| Formula | Space group | System | Functional | Remark | Result | observed |
|---|---|---|---|---|---|---|
| Zr4Al3 | P6/mmm | - | r²SCAN | - | phonon-limited resistivity at 300 K 22.9 μΩ cm | resistivity = 105.6 μΩ cm (293 K) |
| In6P2As3Sb | P-4m2 | - | HSE | - | theoretical band gap 0.43 eV | - |
| KAsF6 | R-3 | ε = +3% along [0001], all other strain components zero | AM05 | - | theoretical smallest direct gap 5.520 eV | - |
| CdBeGeO4 | I-4 | - | MS0 | - | mean electron effective mass 0.33 m_e | - |
| Cu2TiCa | P4/mmm | - | GGA-PBEsol | - | formation energy 0.00 eV/atom | - |
| GaNi2La | R-3m | - | HSE | - | bulk modulus 91 GPa | - |
| AgCu2AuSn2 | I4mm | +1.8% shear strain between [110] and [001] | r²SCAN | without LO-TO splitting | highest zone-center phonon frequency 176 cm-1 | - |
| ordered Sn0.5Si0.5O2 | P2221 | - | MACE-MPA-0 (machine-learned potential) | - | lowest optical phonon at the zone centre (negative if imaginary) 21.20 cm⁻¹ | - |
| ZnCN2 | R-3m | - | PET-OMat-S (machine-learned potential) | - | formation energy -0.08 eV/atom | - |
| InB3P3Sb | R3m | - | r²SCAN | without LO-TO splitting | highest zone-center phonon frequency 750 cm-1 | - |
| GaInS2Se | Cmc21 | -2.25% uniaxial deformation along [010] | SevenNet-0+D3(BJ) (machine-learned potential) | - | lowest optical phonon at the zone centre (negative if imaginary) 30.48 cm⁻¹ | - |
| Ag7In | Fm-3m | - | HSEsol+SOC | - | volume 17.3 Å³/atom | - |
| Au4ScZr3 | I4mm | - | r²SCAN | - | formation energy -0.62 eV/atom | - |
| PbGeTe4 | I422 | -0.5% biaxial strain in the (001) plane | r²SCAN | - | volume 31.2 Å³/atom | - |
| ordered GeS0.5Se1.5 | P-3m1 | - | rVV10 | - | lowest optical phonon at the zone centre (negative if imaginary) 61.04 cm⁻¹ | - |
| Heusler SnCo2Ti | - | - | BLYP | - | net magnetic moment 0.50 μB/atom | saturation moment per atom = 0.49 μB (full Heusler) |
| Al4Se5S | P1 | - | HSE | - | mean distance from S to its 2 nearest neighbours 2.314 Å | - |
| Nb4CN2 | I-4m2 | - | r²SCAN | - | volume 12.1 Å³/atom | - |
| ordered Na0.5Li0.5TaS2 | P-3m1 | - | GGA-PBEsol | - | formation energy -1.32 eV/atom | - |
| SnHgNa2Se2S2 | C2 | - | N12 | - | theoretical band gap 1.42 eV | - |
| ordered CdGeAs0.5P1.5 | C2 | - | PET-MAD-S 1.6 (machine-learned potential) | - | volume 23.1 Å³/atom | - |
| antiperovskite Ca3NBi | - | P = 0.5 GPa | PET-OMAD-S (machine-learned potential) | - | mean lattice thermal conductivity at 300 K 4.342 W/(m K); mean lattice thermal conductivity at 300 K with a single isotope of each element 4.391 W/(m K) | - |
| ZrHf2N | Cmmm | - | HSE | - | bulk modulus 146 GPa | - |
| Ag5Ti3 | Amm2 | - | HSE | - | energy of mixing from Ti and Ag in the P63/mmc structure 106.7 meV/atom; Poisson's ratio (Hill average) 0.330; longitudinal speed of sound in a polycrystal 4.053 km/s; transverse speed of sound in a polycrystal 2.039 km/s; elastic Debye temperature 262.6 K | - |